First-principles data

Within r2SCAN+rVV10, zinc blende GaN with Li on 12.5% of the cation sites and Nb on 12.5% of the cation sites (stress-free, one quasi-random Ga36Li6Nb6N48 cell) is found to have a N effective coordination number of 3.9 and a mean N bond length of 1.955 Å. Within harmonic transition-state theory on RPBE//rev-vdW-DF2, the loss of one O atom from adsorbed RuO3 to the Ru(0001) surface, leaving RuO2* and O*, at a silicon precoverage of 15.7 atoms per nm² (cell cross-section 1.02 nm^2) (remark: the barrier may be far too high, as the path may not begin at the reactant's lowest pose; the layer is metastable; only an estimate, as no saddle converged) is found to have a log10 of the reverse rate constant in s⁻¹ at 300 °C, per site at unit coverages of 1.5 and a log10 of the reaction probability per gas-surface collision at 300 °C of 0.0. A Zn atom (bonded to 4 O at 1.95 to 2.06 Å) in amorphous InGaZnO_x (In/Ga/Zn molar ratio 1/1/4) (defect-free, melt-quenched sample 1) was studied in HSE06 on r2SCAN geometries (remark: such values missed their lab check; a learned potential made the glass; the sign means little, as η is near 1), where its ⁶⁷Zn quadrupole coupling constant (C_Q) equals 11.7 MHz. Within DFT-r2SCAN, a Zn atom (bonded to 4 O at 1.90 to 2.01 Å) in low-density non-crystalline InGaZnO4 (mass density 5.24 g/cm³) (defect-free, melt-quenched sample 3) (remark: such values missed their lab check; a learned potential made the glass) is found to have a ⁶⁷Zn quadrupole coupling constant (C_Q) of -14.9 MHz and an asymmetry parameter η of the electric field gradient tensor of 0.30. cyclo[CH2CH2CH2CHCH] adsorbed on Si-terminated C49-TiSi2(021) (axes a < c < b) was studied in rev-vdW-DF2, where its ΔZPVE on adsorption equals 0.03 eV, its q_Bader(ads) equals -1.15 e, its ΔWF on adsorption, 1.36 nm² per adsorbate equals -0.55 eV and its highest harmonic vibrational frequency of the adsorbate equals 2995 cm^-1. Within ωB97M-V//ωB97X-D3(BJ), the protolytic cleavage of a ligand from AlCl3 by CH3CH(CH3)OH yielding Al(CH3CH(CH3)O)Cl2 and HCl in the gas phase is found to have a ΔH_rxn at 298 K of 11.3 kJ mol⁻¹, a Gibbs free energy of reaction at 100 °C and 1 bar of 21.1 kJ mol⁻¹, a Gibbs free energy of reaction at 200 °C and 1 bar of 24.5 kJ mol⁻¹, a Gibbs free energy of reaction at 300 °C and 1 bar of 28.0 kJ mol⁻¹ and a Gibbs free energy of reaction at 400 °C and 1 bar of 31.5 kJ mol⁻¹. Within harmonic transition-state theory on r2SCAN+rVV10//rev-vdW-DF2, the elementary step *CHCHCHCHCH → *CHCHCHCCH + *H on the Ni/Si-terminated (010) facet of NiSi in the cell setting with b < a < c (remark: the same calculation in rev-vdW-DF2 missed its lab check on barriers; the surface itself rearranges) is found to have a log10(kf/s⁻¹) at 200 °C of 1.9, a log10(kf/s⁻¹) at 300 °C of 4.0 and a log10(kf/s⁻¹) at 400 °C of 5.5. Within DD-r2SCAN, the vacancy-H pair (V(Si)–H(i)) in sinoite (Si2N2O) (lowest-energy structure taken separately for each charge) (remark: the supercell may bias an open shell's anisotropy; not checked against measurements) is found to have a minimum principal component of the elastic dipole tensor, charge state -2, Fermi level at the valence band maximum (positive for expansion) of 1.1 eV, an intermediate principal double-force moment of the defect (elastic dipole, positive = expansive), charge -2, Fermi level at the top of the valence band of 8.7 eV and an elastic dipole tensor, max. principal value (q = -2, EF at VBM, > 0 for expansion) of 12.6 eV. Within DFT-PBEsol, Ru substituting for Co at the coincidence interface of Si-terminated CoSi2(111) with β-Si3N4(0001) (solute coverage 1 atom per 0.49 nm², 4:1 coincidence cell, 0° rotation, Si3N4 strained -1.2% and -1.2%) (remark: not checked against measurements; an idealized interface, with no sites tried inside the Si3N4) is found to have a ΔE_seg for the lowest-energy segregation site, bulk CoSi2 substitutional reference (negative = attractive) of -0.94 eV. A Mo atom (bonded to O and 4 Cl, and to 2 Ir of the surface) of intact adsorbed MoOCl4 on adsorbate-free Ir(111) (coverage 0.98 × 10¹⁴ cm⁻²) was studied in PBEsol ΔSCF on r2SCAN+rVV10 geometries (remark: its lab check passed, but had no case like this; partly dissociated, with a bond stretched by over 18%; its calibration, in a metal, may not carry over; at best metastable, as a reacted form is lower; less sure for a transition metal in a compound), where its Mo 3d5/2 core-level binding energy (CLBE, Fermi-level reference, aligned to one measured peak) equals 229.21 eV. Within DFT-r2SCAN, the 11 non-hydroxyl O atoms (those within 4 Å of the defect) at interstitial H (charge +1; as a hydroxyl; nearest metals In at 2.6 Å, In at 2.6 Å, In at 2.6 Å, In at 3.1 Å and In at 3.5 Å) in amorphous In2O3 (remark: not checked against measurements; a learned potential made the glass; without the cell's charged background, about 0.2 eV higher per unit of positive charge) is found to have a mean O 1s binding energy shift in the initial-state approximation, relative to the same atoms without the defect of 0.10 eV. the CrO2I + I⁺ + 2e⁻ channel in the electron ionization of gas-phase CrO2I2 was studied in B2GP-PLYP-D3(BJ)//ωB97X-D3(BJ) (remark: not checked against measurements; the double hybrid and the other functionals disagree; includes a large, rough spin-orbit shift; spin-contaminated), where its thermochemical threshold Eth(0 K) equals 15.63 eV.